{"compound": "Si0.5Ge0.5(100)-(2×1), with one H on each dimer atom, then modified (H replaced by F: 1.6 per nm²)", "system": "recoil ejection of F from the surface, kick along the outward normal to the F atom, which has 1 F-Si bond to the surface and is outermost, 1.22 nm² cell at 0 K", "method": "r2SCAN molecular dynamics", "remark": "not checked against measurements; from the kinematics of one elastic head-on hit from behind, so not a sputtering threshold", "minimum He ion energy to give the threshold recoil [eV]": 11.6, "minimum Ne ion energy to give the threshold recoil [eV]": 6.65, "minimum Ar ion energy to give the threshold recoil [eV]": 7.61, "minimum Kr ion energy to give the threshold recoil [eV]": 11.0, "minimum Xe ion energy to give the threshold recoil [eV]": 15.0, "minimum electron energy to give the threshold recoil [keV]": 54.6}
{"compound": "hydrogen-terminated silicon (100)-(2×1) with singly capped dimer atoms, modified by adding 0.8 × 10¹⁴ cm⁻² of HCl", "system": "recoil ejection of Cl from the surface, kick along the outward normal to the Cl atom, which has 1 Cl-Si bond to the surface and is outermost, 1.18 nm² cell at 0 K", "method": "r2SCAN molecular dynamics", "remark": "this method missed its lab check on differences between elements' cohesive energies; from the kinematics of one elastic head-on hit from behind, so not a sputtering threshold", "minimum He ion energy to give the threshold recoil [eV]": 13.5, "minimum Ne ion energy to give the threshold recoil [eV]": 5.33, "minimum Ar ion energy to give the threshold recoil [eV]": 4.95, "minimum Kr ion energy to give the threshold recoil [eV]": 5.90, "minimum Xe ion energy to give the threshold recoil [eV]": 7.36, "minimum electron energy to give the threshold recoil [keV]": 74.2}